At the PBEsol level, the band of the torsion of OH bonded to Si (one mode per cell) at the reacting site before the step O-H* + O-SiMe2(NMe2)* → (O)2SiMe2* + HNMe2 (earlier: SiMe2(NMe2)2 binds at O-H and loses NMe2 as HNMe2) on a-SiO₂ with 4.1 surface OH sites per nm² (computational cell 1.5 nm² in area) (remark: not checked against measurements; one small patch, and a learned potential made the glass) shows an IR band intensity per simulation cell (electric field along the surface normal) of 1.3 km/mol. At the PBEsol level, the band of the Hf-Cl stretch of Cl bonded to Hf (the higher in wavenumber of 2 such; one mode per cell) at the reacting site after the step HfCl4 → HfCl3* + Cl* on bare Si(100), with buckled dimers (p(2×2)) (1.2 nm² cell) (remark: not checked against measurements; the product may have lower forms) shows an IR band intensity per simulation cell (electric field along the surface normal) of 18 km/mol.